{"formula": "MnMoF5", "sg": "No. 15", "xc": "r2SCAN+U", "remark": "elastically unstable", "second-order elastic constant C46 [GPa]": 5.6}
{"formula": "SrNi2Sn2", "sg": "No. 12", "xc": "DFT-r2SCAN", "occupation n_3d per Ni atom": 9.0, "normalized first moment of the occupied Ni 3d projected density of states about E_F [eV]": -1.67, "occupation n_5s per Sn atom": 1.6, "normalized first moment of the occupied Sn 5s projected density of states about E_F [eV]": -7.58, "occupation n_5p per Sn atom": 3.2, "normalized first moment of the occupied Sn 5p projected density of states about E_F [eV]": -2.75}
{"formula": "Ni2AgGa", "sg": "No. 123", "xc": "DFT-r2SCAN", "EFG tensor eigenvalue V_zz for Ni [×10²¹ V/m²]": -4.31, "asymmetry parameter of the electric field gradient at Ni": 0.31, "size of the Ni NMR quadrupolar coupling C_Q [MHz]": 16.9, "Ni NQR frequency ν_NQR (highest line) [MHz]": 8.58, "EFG tensor eigenvalue V_zz for Ag [×10²¹ V/m²]": -6.03, "asymmetry parameter of the electric field gradient at Ag": 0.00}
{"formula": "AgBiO2", "sg": "No. 11", "xc": "r2SCAN+rVV10", "second-order elastic constant C44 [GPa]": 13.2, "second-order elastic constant C55 [GPa]": 19.2, "second-order elastic constant C66 [GPa]": 9.1, "second-order elastic constant C15 [GPa]": 1.4, "second-order elastic constant C25 [GPa]": -3.9, "second-order elastic constant C35 [GPa]": -15.9}
{"formula": "Ti3RhSi3", "sg": "No. 63", "xc": "DFT-r2SCAN", "L* (CIELAB colour)": 76, "CIELAB a*": 2, "yellowness (b*)": 4, "chroma (C*_ab)": 5}
{"formula": "CrAlB", "sg": "No. 63", "xc": "DFT-r2SCAN", "reflectivity for light of wavelength 450 nm [%]": 46, "reflectivity for light of wavelength 550 nm [%]": 50, "reflectivity for light of wavelength 633 nm [%]": 52, "reflectivity for light of wavelength 650 nm [%]": 52}
{"formula": "mertieite-II (Pd8Sb3)", "xc": "DFT-r2SCAN", "occupation n_4d per Pd atom": 9.4, "normalized first moment of the occupied Pd 4d projected density of states about E_F [eV]": -3.01, "occupation n_5s per Sb atom": 1.5, "normalized first moment of the occupied Sb 5s projected density of states about E_F [eV]": -10.43, "occupation n_5p per Sb atom": 3.3, "normalized first moment of the occupied Sb 5p projected density of states about E_F [eV]": -4.53}
{"formula": "InGaAl2O6", "sg": "No. 15", "xc": "DFT-r2SCAN", "average Bader volume of In [Å³]": 12.5, "average Bader volume of Ga [Å³]": 9.3, "average Bader volume of Al [Å³]": 3.3, "average Bader volume of O [Å³]": 14.6}
{"formula": "Ba3CaRu2O9", "sg": "No. 194", "xc": "DFT-r2SCAN", "Θ_CW [K]": -403}
{"formula": "NaYbP2S6", "sg": "No. 2", "xc": "r2SCAN+rVV10", "mean net atomic charge of Na from Bader analysis [e]": 0.88, "mean net atomic charge of Yb from Bader analysis [e]": 1.66, "mean net atomic charge of P from Bader analysis [e]": 1.42, "mean net atomic charge of S from Bader analysis [e]": -0.90}
{"formula": "Ba3GdRu2O9", "sg": "No. 194", "xc": "DFT-r2SCAN", "EFG tensor eigenvalue V_zz for Gd [×10²¹ V/m²]": -1.15, "asymmetry parameter of the electric field gradient at Gd": 0.12, "size of the Gd NMR quadrupolar coupling C_Q [MHz]": 35.2, "Gd NQR frequency ν_NQR (highest line) [MHz]": 17.7, "EFG tensor eigenvalue V_zz for Ru [×10²¹ V/m²]": -9.73, "asymmetry parameter of the electric field gradient at Ru": 0.06}
{"formula": "PaCuPO", "sg": "P4/nmm", "xc": "DFT-r2SCAN", "occupation n_3p per P atom": 3.8, "normalized first moment of the occupied P 3p projected density of states about E_F [eV]": -4.23, "occupation n_2p per O atom": 4.6, "normalized first moment of the occupied O 2p projected density of states about E_F [eV]": -6.38}
{"formula": "Cu2FeO2(BO3)", "sg": "P21/c", "xc": "r2SCAN+U", "nearest-neighbour B–O distance [Å]": 1.37, "nearest-neighbour Cu–O distance [Å]": 1.92, "nearest-neighbour Fe–O distance [Å]": 2.01}
{"formula": "La2YSi2", "sg": "P4/mbm", "xc": "DFT-r2SCAN", "electronic DOS at the Fermi energy [per eV per atom]": 0.62}
{"formula": "La2Ir4Ga3Sb", "sg": "No. 115", "xc": "DFT-r2SCAN", "average Bader volume of La [Å³]": 20.8, "average Bader volume of Ir [Å³]": 23.7, "average Bader volume of Ga [Å³]": 13.5, "average Bader volume of Sb [Å³]": 19.6}
{"formula": "Ti3Co2Ni", "sg": "No. 123", "xc": "DFT-r2SCAN", "orbital-resolved DOS at E_F for Ti 3d (eV⁻¹ per Ti atom)": 1.16, "orbital-resolved DOS at E_F for Co 3d (eV⁻¹ per Co atom)": 0.27, "orbital-resolved DOS at E_F for Ni 3d (eV⁻¹ per Ni atom)": 0.83}